Within r2SCAN meta-GGA, Ge-IV is found to have a DOS within ~0.2 eV of EF of 0.131 states/eV per atom.